DFT results

* Ba3Al2Si2 [Immm], neutral Al-on-Si antisite, 35-atom cell, from the pure elements: PET-MAD-S 1.6 (machine-learned potential) E_form 0.86 eV
* W3MoSe4Te4 [P3m1], V(Te)× (site 4 of 4), 36-atom supercell, elemental reference states: TPSS (remark: doubtful: it includes the strain energy of another functional's geometry) E_form 2.45 eV
* GaAlP2 [R3m], Al(P)× (next to 1 Al and 3 Ga), 28-atom supercell, elemental reference states: PBEsol (remark: doubtful: it includes the strain energy of another functional's geometry) E_form 3.49 eV
* Nb3Sb [P4_2/mmc], C(i)×, biaxially strained by -2.4% in the (001) plane, supercell of 32 atoms, niobium-rich: PBEsol (remark: doubtful: it includes the strain energy of another functional's geometry) E_form 2.89 eV
* Ge7Si [C2/m], Si(Ge)× (site 5 of 5), supercell size: 32 atoms, chemical potential limit: Ge-rich: RPBE (remark: doubtful: it includes the strain energy of another functional's geometry) E_form -0.59 eV
* LaCuGa3 [I4mm], V(Ga)× (5-fold site), 25-atom supercell, elemental reference states: r2SCAN E_form 1.87 eV
* In2ScAlO4 [P-3m1], Al(Sc)×, 32-atom supercell, elemental reference states: PBE E_form 1.32 eV
* MnP-type PdGe [Pnma], neutral Pd vacancy, 32-atom cell, Ge-rich: PET-OMAD-S (machine-learned potential) E_form 0.65 eV
* Ga2AlAs3 [P2_1], Ga(Al)×, 24-atom supercell, elemental reference states: r2SCAN+D3(BJ) (remark: doubtful: it includes the strain energy of another functional's geometry) E_form 0.33 eV
* PtSiS [P2_13], V(Si)×, 24-atom supercell, elemental reference states: PBEsol (remark: doubtful: it includes the strain energy of another functional's geometry) E_form 4.28 eV
* Ge, Ge(i)×, 32-atom supercell, elemental reference states: r2SCAN (remark: doubtful: it includes the strain energy of another functional's geometry) E_form 3.93 eV
* Pb2SSe [R-3m], S(Se)×, biaxially strained by +1.5% in the (0001) plane ({111} in cubic notation), cell of 28 atoms, elemental reference states: PW91 (remark: doubtful: it includes the strain energy of another functional's geometry) E_form -0.13 eV
* α-Ga2O3 [R-3c], neutral Ga vacancy, 40-atom cell, O-rich: r2SCAN (remark: doubtful: it includes the strain energy of another functional's geometry) E_form 4.63 eV
* InAlN2 [I-42d], V(N)×, 32-atom supercell, elemental reference states: SevenNet-l3i5+D3(BJ) (machine-learned potential) E_form 3.54 eV
* PbSnO2 [Pmm2], neutral O vacancy (next to 1 Pb and 3 Sn), 24-atom cell, from the pure elements: r2SCAN+rVV10 (remark: doubtful: it includes the strain energy of another functional's geometry) E_form 4.41 eV
* Ti3N2O3 [Cmcm], V(O)× (3-fold site), 48-atom supercell, elemental reference states: PBE (remark: doubtful: it includes the strain energy of another functional's geometry) E_form 4.81 eV